Computed values

* Cs₂AlGaF₈ in I4/mmm, No. 139: PBEsol CBM effective mass 0.54 m0